Relaxed structures from a DFT study of Nb on Zr's site next to interstitial H in ZrO2 (P21/c)

They can include metastable forms and reference structures, such as a clean host or a free molecule. Learned potentials proposed many of the starting structures, and made any amorphous part.

A periodic cell (HNbO96Zr47, charge +1, net moment 1 μB), relaxed in HSE06:
145
Lattice="-4.2653 -10.3944 -5.2491 4.2653 -10.3944 5.2491 -11.1837 5.1972 5.2491" pbc="T T T"
Zr -3.371 -10.157 -3.725
O -4.954 -8.999 -2.761
O -4.5 -11.714 -2.512
O -4.469 -6.538 -2.543
O -2.617 -14.719 -1.816
O -7.798 -9.533 -1.809
O -2.626 -9.508 -1.834
O -2.613 -4.314 -1.825
Zr -6.061 -10.599 -1.529
Zr -6.052 -5.427 -1.528
Zr -3.812 -13.206 -1.102
Zr -8.975 -8.025 -1.07
Zr -3.809 -8.015 -1.101
O -7.239 -12.112 -0.818
O -2.1 -12.106 -0.795
O -12.396 -6.908 -0.792
O -7.254 -6.913 -0.791
O -2.098 -6.907 -0.803
O -2.032 -17.351 -0.732
O -0.241 -19.49 -0.11
O -5.376 -14.337 -0.12
O -0.225 -14.324 -0.116
O -10.541 -9.139 -0.106
O -5.383 -9.136 -0.128
O -0.235 -9.131 -0.12
O -10.529 -3.941 -0.124
O -5.382 -3.95 -0.12
O -0.234 -3.92 -0.12
O -4.919 -11.662 0.116
O -10.074 -6.469 0.125
O -4.917 -6.467 0.104
O -3.047 -13.89 0.789
O -8.207 -8.686 0.808
O -3.054 -8.69 0.786
O -13.347 -3.49 0.785
O -8.206 -3.509 0.779
O -3.062 -3.471 0.81
Nb -1.207 -17.91 1.079
Zr -6.489 -12.772 1.094
Zr -1.339 -12.777 1.1
Zr -11.65 -7.575 1.106
Zr -6.493 -7.578 1.097
Zr -1.35 -7.577 1.083
Zr -11.638 -2.381 1.096
Zr -6.517 -2.407 1.093
Zr -1.342 -2.373 1.089
H -3.503 -18.127 1.43
Zr -4.243 -15.36 1.524
Zr 0.916 -15.354 1.525
Zr -9.404 -10.183 1.531
Zr -4.248 -10.181 1.523
Zr 0.895 -10.184 1.534
Zr -9.408 -4.986 1.531
Zr -4.253 -4.982 1.524
Zr 0.901 -4.972 1.525
Zr -4.323 0.123 1.575
O -2.535 -16.537 1.83
O -7.687 -11.285 1.822
O -2.535 -11.288 1.834
O -12.851 -6.086 1.831
O -7.692 -6.093 1.836
O -2.532 -6.08 1.825
O -7.692 -0.906 1.842
O -2.536 -0.821 1.779
O -5.814 -14.263 2.498
O -0.672 -14.262 2.505
O -10.979 -9.065 2.513
O -5.813 -9.062 2.503
O -0.668 -9.051 2.504
O -10.975 -3.866 2.505
O -5.82 -3.861 2.51
O -0.668 -3.857 2.503
O -5.841 1.325 2.509
O -5.348 -16.946 2.74
O -10.511 -11.731 2.735
O -5.361 -11.733 2.74
O -10.52 -6.534 2.749
O -5.358 -6.533 2.738
O -0.207 -6.534 2.747
O -10.508 -1.339 2.746
O -5.36 -1.333 2.742
O -0.213 -11.729 2.755
O -8.633 -14.709 3.41
O -3.485 -14.709 3.406
O -8.646 -9.507 3.424
O -3.481 -9.501 3.414
O -8.641 -4.299 3.417
O -3.499 -4.319 3.423
O -8.65 0.89 3.42
O 1.636 -9.506 3.496
Zr -6.929 -15.82 3.722
Zr -12.073 -10.604 3.721
Zr -6.93 -10.613 3.72
Zr -1.786 -10.622 3.725
Zr -12.091 -5.416 3.723
Zr -6.934 -5.418 3.722
Zr -1.791 -5.409 3.722
Zr -12.077 -0.218 3.721
Zr -6.957 -0.221 3.738
Zr -9.825 -13.214 4.139
Zr -4.701 -13.217 4.143
Zr -4.691 -8.019 4.145
Zr 0.441 -7.984 4.1
Zr -9.845 2.383 4.148
Zr 0.456 -13.22 4.153
Zr -9.838 -8.012 4.152
Zr -9.849 -2.823 4.156
Zr -4.693 -2.828 4.163
O -8.116 -12.11 4.445
O 2.173 -12.115 4.448
O -2.99 -12.107 4.453
O -8.132 -6.897 4.464
O -2.961 -6.917 4.453
O -8.145 -1.705 4.476
O -6.26 -9.13 5.128
O -1.034 -9.148 5.141
O -6.267 -3.939 5.137
O -10.894 -11.649 5.342
O -5.798 -11.663 5.367
O -0.675 -11.686 5.378
O -10.956 -6.455 5.378
O -5.794 -6.466 5.366
O -0.624 -6.479 5.373
O -10.96 -1.257 5.37
O -5.807 -1.271 5.365
O -10.957 3.955 5.363
O -9.083 -8.671 6.049
O -3.923 -8.706 6.033
O -3.932 -3.494 6.038
O -9.089 1.705 6.046
O -9.097 -3.493 6.065
O 1.158 -8.502 6.228
Zr -2.238 -7.582 6.349
Zr -7.369 -7.569 6.351
Zr -7.378 -2.385 6.355
Zr -5.138 -10.183 6.774
Zr -5.135 -4.983 6.776
O -8.564 -11.279 7.075
O -8.573 -6.074 7.096
O -3.418 -6.098 7.077
O -8.589 -0.909 7.108
O -6.704 -9.06 7.752
O -6.704 -3.868 7.762
O -6.243 -6.532 7.991
Zr -7.815 -5.412 8.981

A periodic cell (HNbO96Zr47), relaxed in HSE06:
145
Lattice="-4.2653 -10.3944 -5.2491 4.2653 -10.3944 5.2491 -11.1837 5.1972 5.2491" pbc="T T T"
Zr -3.364 -10.173 -3.722
O -4.935 -9.063 -2.746
O -4.479 -11.728 -2.508
O -4.479 -6.533 -2.499
O -2.591 -14.684 -1.843
O -7.768 -9.5 -1.834
O -2.601 -9.484 -1.829
O -2.603 -4.297 -1.832
Zr -6.052 -10.609 -1.532
Zr -6.051 -5.413 -1.531
Zr -3.79 -13.207 -1.118
Zr -8.967 -8.005 -1.115
Zr -3.805 -8.011 -1.092
O -2.087 -17.3 -0.794
O -7.251 -12.108 -0.8
O -2.086 -12.084 -0.784
O -12.417 -6.885 -0.755
O -7.252 -6.898 -0.798
O -2.117 -6.873 -0.748
O -5.312 -14.303 -0.171
O -0.224 -19.524 -0.119
O -0.221 -14.326 -0.123
O -10.529 -9.129 -0.132
O -5.379 -9.124 -0.128
O -0.231 -9.122 -0.115
O -10.524 -3.935 -0.127
O -5.381 -3.936 -0.119
O -0.234 -3.932 -0.113
O -4.926 -11.654 0.114
O -10.072 -6.464 0.113
O -4.921 -6.455 0.126
O -3.036 -13.878 0.791
O -8.202 -8.685 0.779
O -3.061 -8.674 0.816
O -13.34 -3.5 0.786
O -8.192 -3.5 0.789
O -3.059 -3.493 0.807
Zr -1.34 -17.971 1.096
Zr -6.492 -12.775 1.093
Zr -1.332 -12.771 1.097
Zr -11.649 -7.576 1.104
Zr -6.495 -7.577 1.091
Zr -1.355 -7.557 1.139
Zr -11.637 -2.377 1.101
Zr -6.488 -2.381 1.099
Zr -1.347 -2.382 1.11
Zr -4.243 -15.365 1.506
Zr 0.904 -15.372 1.529
Zr -9.395 -10.169 1.52
Zr -4.248 -10.189 1.519
Zr 0.9 -10.172 1.527
Zr -9.398 -4.978 1.524
Zr -4.245 -4.987 1.525
Zr 0.878 -4.98 1.547
Zr -4.257 0.232 1.52
O -2.539 -16.482 1.828
O -7.687 -11.286 1.825
O -2.53 -11.283 1.824
O -7.685 -6.088 1.834
O -7.693 -0.891 1.826
O -2.546 -0.89 1.834
O -12.846 -6.096 1.85
O -2.539 -6.061 1.898
O -5.829 -14.267 2.475
O -0.666 -14.259 2.505
O -10.964 -9.061 2.5
O -5.824 -9.059 2.495
O -0.672 -9.054 2.506
O -10.964 -3.86 2.503
O -5.773 -3.86 2.519
O -0.7 -3.878 2.524
O -5.828 1.367 2.478
O -5.375 -16.906 2.72
O -10.511 -11.727 2.741
O -5.369 -11.743 2.739
O -0.211 -11.729 2.749
O -10.508 -6.529 2.744
O -5.354 -6.531 2.746
O -5.37 -1.324 2.749
O -0.242 -6.507 2.791
O -10.512 -1.329 2.755
O -8.635 -14.686 3.411
O -3.497 -14.698 3.405
O -3.537 -9.583 3.427
O -8.634 -9.495 3.405
O 1.659 -9.499 3.411
O -8.632 -4.294 3.411
O -8.636 0.913 3.4
O -3.442 -4.326 3.464
Zr -6.942 -15.821 3.721
Zr -12.079 -10.617 3.722
Zr -6.933 -10.619 3.721
Zr -1.786 -10.618 3.726
Zr -12.076 -5.41 3.73
Zr -6.929 -5.42 3.727
Zr -12.084 -0.22 3.734
Zr -6.94 -0.208 3.714
Nb -1.852 -5.411 3.806
Zr -4.69 -13.218 4.145
Zr -9.838 -8.016 4.149
Zr -4.69 -8.041 4.119
Zr 0.451 -8.007 4.146
Zr -9.842 -13.212 4.151
Zr 0.455 -13.212 4.154
Zr -9.842 -2.816 4.156
Zr -4.706 -2.796 4.171
Zr -9.846 2.382 4.158
O -2.864 -7.091 4.265
O -8.137 -12.089 4.465
O -2.974 -12.12 4.456
O 2.16 -12.101 4.468
O -8.128 -6.898 4.46
O -8.137 -1.689 4.462
O -6.266 -9.137 5.123
O -1.102 -9.14 5.124
O -6.272 -3.933 5.127
O -0.608 -6.463 5.341
H -2.591 -5.305 5.334
O -10.947 -11.657 5.373
O -5.802 -11.662 5.372
O -0.657 -11.663 5.375
O -10.94 -6.459 5.37
O -5.786 -6.465 5.361
O -10.962 -1.267 5.394
O -5.801 -1.267 5.365
O -10.96 3.933 5.377
O -9.073 -8.699 6.035
O -3.929 -8.684 6.009
O 1.219 -8.686 6.04
O -9.079 -3.496 6.036
O -9.088 1.693 6.042
O -3.959 -3.47 6.057
Zr -7.37 -7.575 6.348
Zr -2.236 -7.536 6.302
Zr -7.381 -2.374 6.351
Zr -5.131 -10.164 6.766
Zr -5.146 -4.978 6.786
O -8.582 -11.304 7.102
O -3.515 -6.181 7.149
O -8.58 -6.097 7.083
O -8.59 -0.905 7.092
O -6.705 -9.059 7.753
O -6.709 -3.862 7.756
O -6.263 -6.53 8.001
Zr -7.827 -5.418 8.977

A periodic cell (HNbO96Zr47, charge -1, net moment 1 μB), relaxed in HSE06:
145
Lattice="-4.2653 -10.3944 -5.2491 4.2653 -10.3944 5.2491 -11.1837 5.1972 5.2491" pbc="T T T"
Zr -3.368 -10.171 -3.715
O -4.933 -9.055 -2.745
O -4.481 -11.718 -2.499
O -4.476 -6.528 -2.493
O -2.588 -14.692 -1.84
O -7.766 -9.484 -1.841
O -2.605 -9.485 -1.818
O -2.601 -4.296 -1.831
Zr -6.058 -10.608 -1.528
Zr -6.051 -5.411 -1.528
Zr -3.799 -13.218 -1.111
Zr -8.976 -8 -1.128
Zr -3.809 -8.004 -1.086
O -2.064 -17.318 -0.809
O -7.257 -12.088 -0.785
O -2.088 -12.088 -0.786
O -7.258 -6.89 -0.799
O -2.113 -6.876 -0.754
O -12.43 -6.876 -0.733
O -0.22 -19.528 -0.119
O -5.314 -14.254 -0.119
O -0.218 -14.327 -0.124
O -10.534 -9.117 -0.137
O -5.384 -9.117 -0.13
O -0.231 -9.122 -0.114
O -10.532 -3.934 -0.118
O -5.379 -3.934 -0.118
O -0.233 -3.93 -0.116
O -4.922 -11.64 0.116
O -10.075 -6.461 0.111
O -4.922 -6.454 0.131
O -3.016 -13.894 0.788
O -8.205 -8.685 0.77
O -3.069 -8.663 0.828
O -13.343 -3.495 0.795
O -8.201 -3.5 0.79
O -3.055 -3.49 0.801
Zr -1.346 -17.97 1.095
Zr -6.487 -12.781 1.092
Zr -1.334 -12.773 1.096
Zr -11.653 -7.575 1.108
Zr -6.495 -7.574 1.089
Zr -1.348 -7.551 1.138
Zr -11.636 -2.376 1.1
Zr -6.488 -2.384 1.097
Zr -1.348 -2.377 1.118
Zr -4.256 -15.368 1.5
Zr 0.903 -15.371 1.531
Zr -9.393 -10.167 1.515
Zr -4.249 -10.187 1.518
Zr 0.898 -10.171 1.526
Zr -9.402 -4.978 1.527
Zr 0.874 -4.984 1.547
Zr -4.268 0.244 1.517
Zr -4.23 -4.979 1.559
O -2.535 -16.482 1.828
O -7.692 -11.282 1.83
O -2.528 -11.283 1.816
O -7.697 -6.095 1.835
O -7.692 -0.889 1.821
O -2.551 -0.892 1.841
O -12.848 -6.091 1.857
O -2.507 -6.042 1.889
O -5.84 -14.267 2.495
O -0.664 -14.259 2.506
O -10.962 -9.06 2.499
O -5.83 -9.064 2.488
O -0.684 -9.067 2.504
O -10.969 -3.86 2.506
O -5.82 -3.862 2.505
O -0.68 -3.855 2.516
O -5.826 1.378 2.476
O -5.386 -16.885 2.71
O -10.506 -11.728 2.745
O -5.373 -11.749 2.735
O -0.211 -11.733 2.749
O -10.512 -6.53 2.745
O -5.366 -6.537 2.743
O -0.181 -6.538 2.728
O -10.513 -1.332 2.745
O -5.369 -1.326 2.744
O -8.641 -14.677 3.419
O -3.498 -14.697 3.4
O -3.557 -9.618 3.436
O -8.635 -9.492 3.407
O 1.659 -9.506 3.403
O -8.642 -4.302 3.415
O -8.641 0.908 3.408
O -3.509 -4.307 3.458
Zr -6.951 -15.821 3.725
Zr -12.079 -10.618 3.719
Zr -6.933 -10.619 3.717
Zr -1.788 -10.619 3.727
Zr -12.081 -5.411 3.734
Zr -6.927 -5.418 3.725
Zr -12.08 -0.218 3.731
Zr -6.932 -0.204 3.709
Nb -1.793 -5.424 3.816
Zr -4.695 -13.222 4.145
Zr -9.837 -8.016 4.149
Zr -4.685 -8.045 4.123
Zr 0.447 -8.006 4.136
Zr -9.847 -13.209 4.155
Zr 0.454 -13.213 4.158
Zr -9.842 -2.813 4.154
Zr -4.693 -2.822 4.156
Zr -9.845 2.382 4.162
O -2.882 -7.156 4.276
O -2.972 -12.132 4.449
O -8.139 -12.087 4.468
O 2.159 -12.099 4.467
O -8.131 -6.899 4.46
O -8.133 -1.695 4.45
O -6.279 -9.142 5.127
O -1.096 -9.15 5.12
O -6.278 -3.932 5.128
O -0.522 -6.496 5.335
O -10.944 -11.656 5.379
O -5.8 -11.663 5.367
O -0.659 -11.665 5.373
O -10.942 -6.459 5.369
O -5.795 -6.464 5.365
O -10.955 -1.262 5.368
O -5.812 -1.251 5.369
O -10.962 3.934 5.385
H -2.492 -5.422 5.452
O -9.077 -8.696 6.038
O -3.944 -8.684 6.022
O 1.236 -8.704 6.03
O -9.083 -3.488 6.037
O -9.088 1.698 6.046
O -3.959 -3.476 6.067
Zr -7.37 -7.576 6.348
Zr -2.262 -7.476 6.253
Zr -7.376 -2.369 6.345
Zr -5.13 -10.162 6.765
Zr -5.149 -4.975 6.79
O -8.581 -11.299 7.1
O -8.582 -6.096 7.077
O -8.572 -0.889 7.078
O -3.573 -6.214 7.206
O -6.706 -9.06 7.753
O -6.712 -3.861 7.756
O -6.278 -6.532 8.008
Zr -7.831 -5.419 8.979

A periodic cell (HNbO96Zr47, charge +1, net moment 1 μB), relaxed in DD-r2SCAN (20.6% exact exchange):
145
Lattice="-4.2734 -10.3983 -5.2344 4.2734 -10.3983 5.2344 -11.1317 5.1992 5.2344" pbc="T T T"
Zr -3.376 -10.165 -3.716
O -4.956 -8.997 -2.747
O -4.489 -11.719 -2.512
O -4.457 -6.541 -2.541
O -2.634 -14.749 -1.789
O -7.797 -9.558 -1.785
O -2.644 -9.536 -1.807
O -2.631 -4.34 -1.798
Zr -6.046 -10.594 -1.526
Zr -6.039 -5.422 -1.525
Zr -3.806 -13.203 -1.101
Zr -8.953 -8.022 -1.067
Zr -3.802 -8.011 -1.098
O -7.202 -12.138 -0.839
O -2.077 -12.134 -0.816
O -12.345 -6.934 -0.812
O -7.218 -6.939 -0.81
O -2.075 -6.935 -0.823
O -2.018 -17.376 -0.745
O -0.243 -19.5 -0.106
O -5.367 -14.341 -0.114
O -0.231 -14.331 -0.111
O -10.518 -9.143 -0.1
O -5.374 -9.139 -0.122
O -0.241 -9.135 -0.113
O -5.374 -3.95 -0.113
O -10.506 -3.943 -0.118
O -0.241 -3.923 -0.113
O -4.896 -11.662 0.109
O -10.036 -6.467 0.118
O -4.894 -6.464 0.098
O -3.052 -13.867 0.808
O -8.198 -8.663 0.827
O -3.059 -8.665 0.806
O -13.322 -3.464 0.805
O -8.197 -3.482 0.799
O -3.068 -3.444 0.831
Nb -1.2 -17.92 1.076
Zr -6.464 -12.78 1.09
Zr -1.328 -12.784 1.096
Zr -11.61 -7.581 1.103
Zr -6.468 -7.584 1.094
Zr -1.339 -7.584 1.081
Zr -11.598 -2.385 1.093
Zr -6.491 -2.41 1.09
Zr -1.332 -2.378 1.087
H -3.508 -18.124 1.437
Zr -4.225 -15.367 1.519
Zr 0.919 -15.363 1.52
Zr -9.371 -10.19 1.526
Zr -4.23 -10.188 1.519
Zr 0.898 -10.192 1.529
Zr -9.375 -4.99 1.526
Zr -4.235 -4.987 1.519
Zr 0.903 -4.978 1.52
Zr -4.3 0.123 1.566
O -2.501 -0.792 1.749
O -2.505 -16.516 1.807
O -7.639 -11.263 1.796
O -2.501 -11.264 1.807
O -12.788 -6.061 1.803
O -7.644 -6.068 1.809
O -2.498 -6.054 1.798
O -7.644 -0.879 1.815
O -5.795 -14.264 2.497
O -0.667 -14.263 2.503
O -10.944 -9.065 2.512
O -5.794 -9.061 2.502
O -0.662 -9.051 2.503
O -10.941 -3.863 2.504
O -5.8 -3.858 2.509
O -0.663 -3.854 2.502
O -5.817 1.33 2.506
O -5.311 -16.954 2.725
O -10.463 -11.737 2.723
O -5.327 -11.737 2.725
O -0.193 -11.734 2.74
O -10.471 -6.537 2.734
O -5.324 -6.536 2.724
O -0.188 -6.537 2.731
O -10.459 -1.34 2.732
O -5.327 -1.336 2.728
O -8.612 -14.738 3.422
O -3.478 -14.735 3.417
O -8.626 -9.534 3.436
O -3.475 -9.527 3.426
O -8.62 -4.324 3.429
O -3.493 -4.345 3.436
O -8.629 0.868 3.432
O 1.63 -9.53 3.507
Zr -6.891 -15.819 3.711
Zr -12.023 -10.601 3.711
Zr -6.894 -10.609 3.71
Zr -1.763 -10.618 3.714
Zr -12.04 -5.411 3.712
Zr -6.897 -5.413 3.712
Zr -1.769 -5.404 3.711
Zr -12.026 -0.211 3.711
Zr -6.919 -0.215 3.726
Zr -9.78 -13.213 4.126
Zr -4.672 -13.214 4.132
Zr 0.471 -13.218 4.141
Zr -9.795 -8.008 4.14
Zr -4.662 -8.015 4.133
Zr 0.456 -7.982 4.088
Zr -9.805 -2.817 4.144
Zr -4.664 -2.822 4.15
Zr -9.801 2.391 4.137
O -8.056 -12.138 4.411
O -2.945 -12.133 4.419
O 2.203 -12.144 4.413
O -8.073 -6.923 4.43
O -2.916 -6.944 4.418
O -8.085 -1.729 4.441
O -6.229 -9.133 5.12
O -1.018 -9.148 5.133
O -6.235 -3.941 5.128
O -5.752 -11.663 5.345
O -10.839 -11.648 5.322
O -5.748 -6.464 5.345
O -10.899 -1.253 5.349
O -5.761 -1.268 5.344
O -10.896 3.958 5.341
O -0.643 -11.684 5.355
O -10.895 -6.454 5.355
O -0.592 -6.477 5.352
O -3.906 -8.681 6.037
O -3.914 -3.467 6.042
O -9.052 -8.646 6.054
O -9.065 -3.468 6.069
O -9.057 1.732 6.051
O 1.166 -8.49 6.228
Zr -7.321 -7.576 6.333
Zr -2.205 -7.589 6.33
Zr -7.33 -2.39 6.337
Zr -5.097 -10.19 6.755
Zr -5.093 -4.988 6.756
O -8.493 -11.256 7.033
O -3.361 -6.072 7.035
O -8.504 -6.05 7.055
O -8.519 -0.885 7.068
O -6.662 -9.059 7.737
O -6.66 -3.866 7.745
O -6.186 -6.535 7.962
Zr -7.756 -5.408 8.956

A periodic cell (HNbO96Zr47), relaxed in DD-r2SCAN (20.6% exact exchange):
145
Lattice="-4.2734 -10.3983 -5.2344 4.2734 -10.3983 5.2344 -11.1317 5.1992 5.2344" pbc="T T T"
Zr -3.372 -10.184 -3.711
O -4.941 -9.066 -2.731
O -4.472 -11.737 -2.506
O -4.471 -6.539 -2.498
O -2.611 -14.716 -1.814
O -7.773 -9.53 -1.806
O -2.62 -9.514 -1.801
O -2.621 -4.322 -1.807
Zr -6.042 -10.609 -1.526
Zr -6.041 -5.412 -1.526
Zr -3.787 -13.207 -1.113
Zr -8.948 -8.005 -1.11
Zr -3.803 -8.01 -1.088
O -2.071 -17.331 -0.81
O -7.218 -12.137 -0.816
O -2.067 -12.115 -0.8
O -12.373 -6.91 -0.764
O -7.219 -6.927 -0.816
O -2.1 -6.9 -0.764
O -5.305 -14.311 -0.164
O -0.233 -19.535 -0.112
O -0.23 -14.334 -0.114
O -10.509 -9.136 -0.123
O -5.374 -9.132 -0.121
O -0.242 -9.128 -0.106
O -10.504 -3.939 -0.119
O -5.375 -3.941 -0.112
O -0.243 -3.936 -0.105
O -4.906 -11.657 0.108
O -10.037 -6.466 0.109
O -4.903 -6.457 0.118
O -3.045 -13.858 0.813
O -8.194 -8.666 0.799
O -3.07 -8.655 0.835
O -13.317 -3.48 0.805
O -8.185 -3.478 0.808
O -3.065 -3.472 0.821
Zr -1.333 -17.984 1.095
Zr -6.469 -12.788 1.089
Zr -1.325 -12.782 1.096
Zr -11.613 -7.585 1.105
Zr -6.473 -7.586 1.089
Zr -1.349 -7.567 1.137
Zr -11.6 -2.384 1.098
Zr -6.467 -2.388 1.096
Zr -1.34 -2.391 1.108
Zr -4.228 -15.377 1.502
Zr 0.904 -15.384 1.525
Zr -9.365 -10.18 1.517
Zr -4.233 -10.198 1.515
Zr 0.899 -10.182 1.524
Zr -9.369 -4.986 1.521
Zr -4.232 -4.994 1.519
Zr 0.877 -4.989 1.545
Zr -4.242 0.224 1.517
O -2.508 -16.464 1.803
O -7.643 -11.271 1.801
O -2.5 -11.262 1.798
O -12.788 -6.076 1.829
O -7.641 -6.068 1.809
O -7.649 -0.87 1.802
O -2.517 -0.869 1.81
O -2.512 -6.043 1.873
O -5.814 -14.275 2.474
O -0.664 -14.263 2.505
O -10.933 -9.065 2.502
O -5.806 -9.061 2.495
O -0.669 -9.057 2.507
O -10.933 -3.86 2.504
O -5.76 -3.861 2.517
O -0.701 -3.881 2.526
O -5.811 1.366 2.48
O -5.343 -16.917 2.708
O -5.338 -11.752 2.725
O -10.465 -11.735 2.729
O -0.195 -11.737 2.736
O -10.462 -6.535 2.732
O -5.323 -6.535 2.732
O -10.466 -1.332 2.742
O -5.339 -1.328 2.735
O -0.227 -6.513 2.778
O -8.614 -14.712 3.421
O -3.494 -14.73 3.418
O -3.531 -9.608 3.438
O -8.614 -9.523 3.416
O 1.648 -9.527 3.424
O -8.614 -4.32 3.423
O -8.615 0.893 3.409
O -3.436 -4.341 3.459
Zr -6.908 -15.826 3.714
Zr -12.031 -10.617 3.713
Zr -6.898 -10.619 3.711
Zr -1.768 -10.617 3.716
Zr -12.028 -5.408 3.722
Zr -6.896 -5.417 3.717
Zr -12.035 -0.216 3.724
Zr -6.906 -0.204 3.705
Nb -1.834 -5.408 3.793
Zr -9.801 -13.213 4.14
Zr -4.665 -13.22 4.134
Zr 0.466 -13.212 4.142
Zr -9.797 -8.015 4.139
Zr -4.661 -8.038 4.108
Zr 0.463 -8.006 4.136
Zr -9.803 -2.813 4.146
Zr -9.805 2.387 4.148
O -2.826 -7.106 4.236
Zr -4.678 -2.795 4.157
O -8.082 -12.117 4.434
O -2.933 -12.149 4.423
O 2.186 -12.129 4.436
O -8.072 -6.925 4.428
O -8.083 -1.713 4.432
O -6.236 -9.142 5.115
O -1.088 -9.146 5.118
O -6.242 -3.938 5.12
O -5.742 -6.467 5.341
O -0.588 -6.461 5.323
H -2.581 -5.311 5.308
O -5.758 -1.266 5.345
O -10.891 -11.661 5.352
O -5.759 -11.665 5.35
O -0.63 -11.666 5.354
O -10.883 -6.46 5.35
O -10.905 -1.267 5.373
O -10.904 3.935 5.358
O -9.042 -8.681 6.039
O -3.909 -8.67 6.006
O 1.218 -8.666 6.047
O -9.048 -3.475 6.041
O -9.059 1.715 6.048
O -3.937 -3.459 6.056
Zr -7.325 -7.585 6.331
Zr -2.204 -7.549 6.288
Zr -7.335 -2.382 6.335
Zr -5.093 -10.174 6.747
Zr -5.106 -4.987 6.769
O -8.513 -6.077 7.044
O -8.516 -11.287 7.063
O -3.471 -6.177 7.127
O -8.524 -0.884 7.055
O -6.665 -9.062 7.738
O -6.668 -3.864 7.741
O -6.21 -6.536 7.974
Zr -7.77 -5.417 8.954

A periodic cell (HNbO96Zr47, charge -1, net moment 1 μB), relaxed in DD-r2SCAN (20.6% exact exchange):
145
Lattice="-4.2734 -10.3983 -5.2344 4.2734 -10.3983 5.2344 -11.1317 5.1992 5.2344" pbc="T T T"
Zr -3.375 -10.182 -3.704
O -4.937 -9.058 -2.73
O -4.472 -11.726 -2.497
O -4.466 -6.535 -2.492
O -2.606 -14.723 -1.811
O -7.77 -9.514 -1.814
O -2.623 -9.514 -1.791
O -2.617 -4.322 -1.807
Zr -6.046 -10.609 -1.522
Zr -6.038 -5.411 -1.522
Zr -3.795 -13.218 -1.107
Zr -8.956 -8 -1.123
Zr -3.805 -8.004 -1.082
O -2.048 -17.349 -0.824
O -7.224 -12.116 -0.8
O -2.067 -12.119 -0.802
O -7.224 -6.919 -0.817
O -2.094 -6.905 -0.771
O -12.384 -6.901 -0.74
O -0.227 -19.539 -0.111
O -5.302 -14.263 -0.112
O -0.225 -14.336 -0.116
O -10.512 -9.125 -0.129
O -5.376 -9.125 -0.122
O -0.24 -9.129 -0.105
O -10.51 -3.939 -0.11
O -5.371 -3.94 -0.111
O -0.239 -3.935 -0.11
O -4.9 -11.645 0.109
O -10.038 -6.464 0.107
O -4.902 -6.457 0.123
O -3.022 -13.874 0.811
O -8.196 -8.667 0.79
O -3.075 -8.646 0.848
O -13.318 -3.476 0.814
O -8.193 -3.479 0.809
O -3.058 -3.471 0.813
Zr -1.336 -17.984 1.093
Zr -6.463 -12.795 1.088
Zr -1.324 -12.784 1.096
Zr -11.615 -7.586 1.109
Zr -6.471 -7.584 1.088
Zr -1.341 -7.562 1.137
Zr -11.598 -2.385 1.098
Zr -6.466 -2.392 1.095
Zr -1.338 -2.386 1.115
Zr -4.237 -15.38 1.497
Zr 0.905 -15.384 1.527
Zr -9.362 -10.179 1.512
Zr -4.233 -10.199 1.514
Zr 0.9 -10.182 1.524
Zr -9.371 -4.987 1.524
Zr 0.875 -4.993 1.545
Zr -4.251 0.234 1.514
Zr -4.215 -4.985 1.551
O -2.503 -16.466 1.804
O -7.647 -11.267 1.807
O -2.496 -11.263 1.792
O -12.789 -6.072 1.836
O -7.652 -6.075 1.811
O -7.647 -0.869 1.798
O -2.521 -0.873 1.817
O -2.481 -6.028 1.863
O -5.822 -14.277 2.493
O -0.66 -14.264 2.507
O -10.928 -9.065 2.501
O -5.81 -9.067 2.488
O -0.68 -9.072 2.506
O -10.936 -3.861 2.507
O -5.806 -3.864 2.504
O -0.675 -3.856 2.514
O -5.809 1.376 2.476
O -5.353 -16.899 2.699
O -5.34 -11.76 2.721
O -10.459 -11.738 2.732
O -0.193 -11.74 2.736
O -10.464 -6.537 2.733
O -5.333 -6.542 2.73
O -0.166 -6.548 2.717
O -10.464 -1.337 2.733
O -5.337 -1.331 2.731
O -8.618 -14.706 3.429
O -3.493 -14.73 3.414
O -3.552 -9.647 3.447
O -8.613 -9.521 3.418
O 1.65 -9.534 3.415
O -8.622 -4.329 3.428
O -8.618 0.887 3.416
O -3.501 -4.318 3.451
Zr -6.915 -15.828 3.719
Zr -12.03 -10.619 3.711
Zr -6.896 -10.62 3.707
Zr -1.769 -10.619 3.718
Zr -12.031 -5.409 3.727
Zr -6.892 -5.417 3.716
Zr -12.03 -0.216 3.722
Zr -6.897 -0.201 3.7
Nb -1.777 -5.423 3.801
Zr -9.803 -13.211 4.143
Zr -4.668 -13.225 4.133
Zr 0.467 -13.215 4.146
Zr -9.794 -8.016 4.138
Zr -4.653 -8.043 4.111
Zr 0.462 -8.007 4.126
Zr -9.8 -2.811 4.144
Zr -4.666 -2.82 4.144
O -2.837 -7.182 4.247
Zr -9.802 2.386 4.151
O -2.93 -12.163 4.416
O -8.082 -12.116 4.437
O 2.187 -12.127 4.434
O -8.073 -6.927 4.428
O -8.078 -1.718 4.42
O -1.08 -9.158 5.115
O -6.247 -9.149 5.118
O -6.247 -3.938 5.12
O -5.755 -11.667 5.346
O -10.882 -6.46 5.349
O -5.747 -6.468 5.345
O -0.506 -6.494 5.32
O -10.898 -1.262 5.348
O -5.768 -1.251 5.349
O -10.886 -11.66 5.358
O -0.63 -11.67 5.353
H -2.495 -5.42 5.411
O -10.904 3.935 5.365
O -9.044 -8.678 6.041
O -3.921 -8.673 6.018
O 1.238 -8.685 6.036
O -9.051 -3.468 6.042
O -3.937 -3.463 6.066
O -9.056 1.718 6.052
Zr -2.229 -7.496 6.241
Zr -7.323 -7.586 6.331
Zr -7.329 -2.378 6.329
Zr -5.091 -10.173 6.745
Zr -5.107 -4.986 6.772
O -8.513 -6.076 7.038
O -8.505 -0.87 7.041
O -8.513 -11.283 7.061
O -3.526 -6.214 7.184
O -6.664 -9.064 7.738
O -6.669 -3.863 7.74
O -6.223 -6.539 7.982
Zr -7.772 -5.418 8.955
